Simulation summary

When Ru(CO)4 adsorbed on Ru(0001) is calculated with rev-vdW-DF2 (remark: some starts fell apart, so it may be short-lived), the shortest Ru_ads–Ru_surf distance is 2.66 Å, the shortest interfacial C–Ru bond, adsorbate C to surface Ru is 2.03 Å, the shortest interfacial O–Ru bond, adsorbate O to surface Ru is 2.21 Å, the longest Ru-C bond length in the adsorbate is 1.96 Å, the longest C-O bond length in the adsorbate is 1.25 Å and the Ru–O bond distance in the adsorbate is 2.23 Å.

When Sn_In-Al_Ga in IGZO (InGaZnO4) (space group P2/m, No. 10) (Ga and Zn ordered in rows, charge +1, on the In site with 6 O at 2.17 to 2.23 Å, atom: Al with 5 O at 1.80 to 2.05 Å, part of the defect) is calculated with r²SCAN ΔSCF (remark: such values missed their lab check, which had only other elements), the Al 2p core-level shift with respect to Al_Ga in the 0 charge state is 0.32 eV, the Al 2p BE shift due to initial-state effects, relative to the Al-on-Ga defect at q = 0 is 0.31 eV and the core-hole screening contribution to the Al 2p binding-energy shift with respect to substitutional Al_Ga with charge 0 is 0.01 eV.

When the Ta_i defect in ferroelectric orthorhombic hafnium oxide is calculated with G0W0 from r²SCAN + r²SCAN relaxation energies (remark: a lower state may be missing; spin-orbit coupling matters here, and is left out; less sure for a partly filled d or f shell; a charge may not be stable; the host's gap may be too narrow; not converged with the cell's size; not checked against measurements), the trap level E_t − E_v (2+/+) is 3.68 eV.

We ran r²SCAN on HSE06 geometries on the N_i defect in α-quartz silica (space group P3221, No. 154) (-2 charge state, S = 1/2, symmetry close to C1) (remark: this charge is never the stable one) and found that its net spin magnetization summed over all N sites is 0.70 electrons, its net spin magnetization summed over all O sites is 0.30 electrons and its net spin magnetization summed over all Si sites is -0.01 electrons.

When aniline adsorbed on Si(100)-(2×1) with H-Si-Si-H surface dimers (one H per dimer atom) (supercell area of 1.18 nm²) is calculated with transition-state theory on HSE06-D3(BJ)//r²SCAN+rVV10 (remark: not checked against measurements), the 150 °C rate constant for desorption as the intact molecule, as log10(k/s⁻¹) is 11.7 and the 250 °C rate constant for desorption as the intact molecule, as log10(k/s⁻¹) is 12.6.

We ran r²SCAN + Landauer transport on a Σ5 (001) twist bicrystal of bcc Mo with N at the interface (interstitial site, solute coverage 1.01 atoms/nm²) (remark: this method missed its lab check on pure metals' clean boundaries; may not be converged) and found that its solute-induced increase in specific grain boundary resistance is 0.040 fΩ m², its resistance–area product (RA) is 1.15 fΩ m², its average reflection probability R is 58.8 % and its ballistic Landauer conductance per unit area is 0.5096 ×10¹⁵ S/m².